Computed values

formula & symmetry & case & functional & calculated bandgap [eV] \\
\hline
niobium tetrabromide (NbBr$_4$) & C2/m, #12 & +4.5% (100) biaxial strain & r2SCAN+D3(BJ) & 0.99 \\
manganese chloride (MnCl$_2$) & C2/m, #12 & strained +2.25% in shear between [100] and [010] & hybrid DFT (HSE06) & 4.88 \\